First-principles data

RPBE//rev-vdW-DF2 gives the reaction Ru(C2H5)Cp(CO)* → RuCp(CO)* + C2H5* on Ru(10-11) (remark: this method puts whole depositions too far uphill; a bond is so stretched that an adsorbate may be little more than its pieces) an energy of reaction with all species adsorbed separately of -0.66 eV.